1. Au2AgSn (P4/mmm), neutral Au vacancy, 32-atom cell, from the pure elements: r²SCAN formation energy 0.5 eV
2. monoclinic lead zinc sulfide Pb3Zn2S5 (Cm, #8), neutral S antisite on the Pb site (site 3 of 3), 30-atom cell, from the pure elements: LDA (remark: doubtful: it includes the strain energy of another functional's geometry) formation energy 2.1 eV
3. tetragonal intermetallic Zr3PdZn2 (P4/mmm, #123), neutral Zn vacancy defect, 24-atom cell, from the pure elements: r²SCAN+rVV10 formation energy 1.7 eV
4. Y3Sc2GaN6 (Cm), neutral N vacancy (next to 1 Sc and 5 Y), 36-atom cell, from the pure elements: PBEsol formation energy 3.7 eV
5. YZrP2 (R-3m), neutral P interstitial, 28-atom cell, from the pure elements: r²SCAN formation energy 3.6 eV
6. orthorhombic Pd3Sr2AsP2 (Immm, #71), neutral interstitial As, 32-atom cell, from the pure elements: PBEsol formation energy 1.9 eV
7. monoclinic calcium titanium oxide Ca4Ti4O11 (Pm, #6), neutral interstitial Li atom, 38-atom cell, from the pure elements: SOGGA11 (remark: doubtful: it includes the strain energy of another functional's geometry) formation energy 1.0 eV
8. Cd4HgS2Se3 (P1), neutral Se vacancy (site 2 of 3), 30-atom cell, from the pure elements: PET-OMat-S (machine-learned potential) formation energy 1.9 eV
9. orthorhombic scandium titanium nitride ScTiN (Pnma, #62), neutral N vacancy defect, 24-atom cell, from the pure elements: r²SCAN formation energy 4.8 eV
10. Gd2ZnO4 (C2/m), neutral O vacancy (site 3 of 4), 28-atom cell, from the pure elements: SOGGA (remark: doubtful: it includes the strain energy of another functional's geometry) formation energy 4.4 eV
11. Ti2TaSn (P42/mmc), neutral Sn vacancy, 32-atom cell, from the pure elements: r²SCAN+SOC (remark: doubtful: it includes the strain energy of another functional's geometry) formation energy 4.5 eV
12. trigonal Nb3TiC2Sn2 (P3m1, #156), neutral C vacancy defect (next to 6 Nb), 32-atom cell, from the pure elements: r²SCAN+SOC (remark: doubtful: it includes the strain energy of another functional's geometry) formation energy 2.2 eV